Simulation summary

[HSE06 hybrid DFT] Rb2IrAgH6 (P-3m1): calculated minimum vertical gap between the valence and conduction bands = 4.01 eV, calculated E_g^SOC = 3.95 eV, calculated minimum direct band gap with spin-orbit coupling = 3.99 eV
[r2SCAN meta-GGA] Sr₂PdZn₂P₃ (P6₃/mmc): bulk elastic modulus = 75 GPa